r2SCAN with HSE06 band edges run on BeLiN [P2_1/c], N_{i} center finished: emission linewidth at 300 K for hole capture by the -1 charge state = 0.65 eV
r2SCAN meta-GGA run on AlBaFO4Sr2 [I4/mcm], (112) surface plane, terminated by half a layer of Al2F2, with O beneath finished: E − E_VBM of occupied surface states = 0.12 eV, energy separation of unfilled surface states below the conduction-band bottom = 1.41 eV, tensile surface stress τ averaged over in-plane directions = 1.0 N/m
HSE06 hybrid DFT run on GaLa2N3 [C2/c], (10-1) surface plane, LaGa-terminated, with LaN2 beneath, from the bulk band edges finished: electron affinity = 1.1 eV
r2SCAN with HSE06 band edges run on MgN5O2P3Sr [P2_1/c], Mn_{Mg} center finished: E(−/0) - E_VBM = 5.00 eV, E_CBM - E(−/0) = 0.62 eV, E(3−/−) - E_VBM = 5.41 eV, E_CBM - E(3−/−) = 0.21 eV